DFT results

SnIn<sub>2</sub>La in P4/mmm, substitutional Sr impurity at the La site, sublattice concentration 1/8
functional: PBEsol
DOS near E<sub>F</sub> (about ±0.4 eV): 0.505 states/eV per atom

Ni<sub>3</sub>Ta in Pm-3n
functional: OFR2
DOS near E<sub>F</sub> (about ±0.4 eV): 0.876 states/eV per atom

Pt<sub>12</sub>Mg<sub>3</sub>Ge in P4/mmm, neutral Mg antisite on the Pt site (site 3 of 5), 32-atom supercell
functional: r2SCAN
DOS near E<sub>F</sub> (about ±0.4 eV): 0.608 states/eV per atom

RuPdGaAl in Pmmm
functional: r²SCAN+SOC
DOS near E<sub>F</sub> (about ±0.4 eV): 0.288 states/eV per atom

In<sub>4</sub>PtSr in P2<sub>1</sub>/m, neutral O interstitial defect, 24-atom supercell
functional: r2SCAN
DOS near E<sub>F</sub> (about ±0.4 eV): 0.329 states/eV per atom

AlGa<sub>4</sub>Au<sub>3</sub>Ca<sub>2</sub> in C222, substitutional In impurity at the Ga site (site 2 of 3), sublattice concentration 1/12
functional: AM05
DOS near E<sub>F</sub> (about ±0.4 eV): 0.400 states/eV per atom

Ir2AuTe4 in Fd-3m, P substituting for Te, 1 in 32
functional: r²SCAN+SOC
DOS near E<sub>F</sub> (about ±0.4 eV): 0.314 states/eV per atom

hcp Al in P63/mmc
functional: r2SCAN
DOS near E<sub>F</sub> (about ±0.4 eV): 0.404 states/eV per atom

NiIr<sub>9</sub>Fe<sub>2</sub> in P4/mmm, substitutional Pd impurity at the Ni site, sublattice concentration 1/4
functional: mBEEF
DOS near E<sub>F</sub> (about ±0.4 eV): 1.080 states/eV per atom
spin polarization around the Fermi energy: 19.43 %
maximum site-projected spin moment: 3.142 Bohr magnetons

Sr<sub>4</sub>Pd<sub>4</sub>Au<sub>4</sub>As<sub>4</sub>BiSb<sub>3</sub> in I4mm
functional: HSEsol
DOS near E<sub>F</sub> (about ±0.4 eV): 0.326 states/eV per atom
SrPdAuAsSb–SrPdAuAsBi mixing energy (P4/nmm endmembers as reference): -2.648 meV per atom

WTa<sub>3</sub>O<sub>6</sub> in R3, substitutional Zr impurity at the Ta site (site 3 of 3), sublattice concentration 1/12
functional: mBEEF
remark: doubtful: the cells may differ in a second way, such as a distortion that only some of them made, so their differences needn't come from the stated change
DOS near E<sub>F</sub> (about ±0.4 eV): 0.333 states/eV per atom

Al<sub>4</sub>Cu<sub>2</sub>Ir<sub>2</sub>Ru in C2, substitutional Mn impurity at the Ru site, sublattice concentration 1/4
functional: LDA
DOS near E<sub>F</sub> (about ±0.4 eV): 0.642 states/eV per atom
spin polarization around the Fermi energy: 4.12 %
total magnetic moment per cell: 2.317 Bohr magnetons
maximum site-projected spin moment: 1.460 Bohr magnetons

BaNb4O6 in P4/mmm
functional: PBEsol
DOS near E<sub>F</sub> (about ±0.4 eV): 0.265 states/eV per atom

Co6AlSi in P4/mmm
functional: PBEsol
DOS near E<sub>F</sub> (about ±0.4 eV): 1.251 states/eV per atom
spin polarization around the Fermi energy: -49.90 %
maximum site-projected spin moment: 1.552 Bohr magnetons

PtNiTa<sub>5</sub>Ti in Pmm2
functional: vdW-DF3-opt1
DOS near E<sub>F</sub> (about ±0.4 eV): 0.778 states/eV per atom
TiTa<sub>5</sub>Pt<sub>2</sub>–TiTa<sub>5</sub>Ni<sub>2</sub> mixing energy (P-4m2 endmembers as reference): 3.467 meV per atom

Pt4GaSn in P4/mmm, Cd substituting for Ga, 1 in 4
functional: r²SCAN+SOC
DOS near E<sub>F</sub> (about ±0.4 eV): 0.367 states/eV per atom

WTiSi3C5 in P3m1, neutral Si vacancy (site 3 of 3), 40-atom cell
functional: r²SCAN-L
DOS near E<sub>F</sub> (about ±0.4 eV): 0.283 states/eV per atom

NbTiSi<sub>2</sub>As<sub>2</sub> in P4mm
functional: LDA
DOS near E<sub>F</sub> (about ±0.4 eV): 0.315 states/eV per atom

PdCu3N in Pm-3m, B substituting for N, 1 in 7
functional: HSE06
DOS near E<sub>F</sub> (about ±0.4 eV): 0.132 states/eV per atom

B2 PdCu in Pm-3m, Ag substituting for Pd, 1 in 16
functional: r2SCAN
DOS near E<sub>F</sub> (about ±0.4 eV): 0.706 states/eV per atom

HfZr6In in P4/mmm
functional: r2SCAN
DOS near E<sub>F</sub> (about ±0.4 eV): 1.137 states/eV per atom

ordered Fe<sub>3</sub>Al<sub>0.5</sub>Ga<sub>0.5</sub> in Amm2
functional: PBEsol
DOS near E<sub>F</sub> (about ±0.4 eV): 0.862 states/eV per atom
spin polarization around the Fermi energy: -8.85 %
maximum site-projected spin moment: 2.149 Bohr magnetons
Fe<sub>3</sub>Ga–Fe<sub>3</sub>Al mixing energy (P63/mmc endmembers as reference): 2.548 meV per atom

In<sub>6</sub>Rh<sub>4</sub>Sc<sub>3</sub>Hf<sub>3</sub> in Amm2
functional: r2SCAN
DOS near E<sub>F</sub> (about ±0.4 eV): 0.523 states/eV per atom

TiHf<sub>3</sub>C<sub>2</sub>N<sub>2</sub> in C2/m, neutral missing C atom (next to 6 Hf), 48-atom supercell
functional: r2SCAN
DOS near E<sub>F</sub> (about ±0.4 eV): 0.257 states/eV per atom